Simulation summary

| Formula | Symmetry | System | Theory | Lattice parameter a [Å] | Cell length c [Å] | avg. dopant–NN distance (4 neighbors) [Å] | Change in average atomic volume [%] |
|---|---|---|---|---|---|---|---|
| ordered CdSe$_{0.5}$Te$_{0.5}$ | I-42d | Bi$_{Te}$ center, 1/8 substitution | r2SCAN | 6.313 | 12.87 | 2.863 | 0.394 |